{"formula": "O6TiZr2", "sg": "Immm, no. 71", "case": "external pressure of 7.5 GPa", "xc": "DFT-LDA", "d_max from Ti to its first coordination shell [angstrom]": 2.095, "volume change [%]": -2.570}
{"formula": "PbTiO3", "sg": "Amm2", "case": "-1% biaxial strain in the (001) plane", "xc": "DFT (PBE)", "d_max from Ti to its first coordination shell [angstrom]": 1.966, "perpendicular strain ε⊥ along the (001) normal [%]": 0.744}
{"formula": "Si2TiV", "sg": "Cmmm, no. 65", "xc": "DFT (PBE)", "d_max from Ti to its first coordination shell [angstrom]": 2.881}
{"formula": "TiNb3O8", "sg": "Immm", "case": "-2% biaxial strain in the (001) plane", "xc": "r2SCAN meta-GGA", "d_max from Ti to its first coordination shell [angstrom]": 1.941, "perpendicular strain ε⊥ along the (001) normal [%]": 0.808}
{"formula": "Si4Ti3W", "sg": "Pmm2, no. 25", "case": "uniaxial strain ε = -3% along [001]", "xc": "DFT (PBE)", "d_max from Ti to its first coordination shell [angstrom]": 3.058, "mean lateral strain ε_lat [%]": 1.062}
{"formula": "O6Si2Ti", "sg": "C222, no. 21", "xc": "DFT (PBE)", "d_max from Ti to its first coordination shell [angstrom]": 1.815}
{"formula": "O8Ti3V", "sg": "Cm, no. 8", "case": "biaxial ε∥ = -0.5%, (001) plane", "xc": "DFT (PBE)", "d_max from Ti to its first coordination shell [angstrom]": 2.100, "perpendicular strain ε⊥ along the (001) normal [%]": 0.459}
{"formula": "Si4TaTi2W", "sg": "Pmm2, no. 25", "xc": "DFT (PBEsol)", "d_max from Ti to its first coordination shell [angstrom]": 3.005}
{"formula": "NbO8TiV2", "sg": "Cmm2, no. 35", "xc": "DFT (PBE)", "d_max from Ti to its first coordination shell [angstrom]": 2.052}
{"formula": "O2Ti-B", "case": "biaxial ε∥ = +1.2%, (010) plane", "xc": "DFT (PBEsol)", "d_max from Ti to its first coordination shell [angstrom]": 2.157, "perpendicular strain ε⊥ along the (010) normal [%]": -0.959}
{"formula": "HfSi8Ti3Zr4", "sg": "Pm, no. 6", "case": "biaxial ε∥ = -0.75%, (001) plane", "xc": "DFT (PBE)", "d_max from Ti to its first coordination shell [angstrom]": 2.834, "perpendicular strain ε⊥ along the (001) normal [%]": 0.395}
{"formula": "HfSi6Ti5", "sg": "Pmmm, no. 47", "case": "external pressure of 20 GPa", "xc": "r2SCAN meta-GGA", "d_max from Ti to its first coordination shell [angstrom]": 2.770, "volume change [%]": -11.26}